Simulation summary

Crystal  Space group  System  Functional  Remark  Result
SiC  F-43m  Fe migration by the interstitial mechanism, 3C, charge +2  HSE06 hybrid DFT  At the highest saddle the closed shell isn't the lowest electronic state; If the spin changes on the way, to 4 unpaired electrons, the barrier in r2SCAN could be as low as 2.76 eV; If the spin changes on the way, to 4 unpaired electrons, the barrier in HSE06 could be as low as 2.55 eV; If the spin changes on the way, to 2 unpaired electrons, the barrier in r2SCAN in the smaller cell could be as low as 2.86 eV  migration barrier (in all three dimensions) 3.53 eV
triclinic Y4MgRh3O12  P-1, No. 2  O vacancy diffusion, path: the easiest  r2SCAN on a learned potential's paths  -  migration barrier 1.08 eV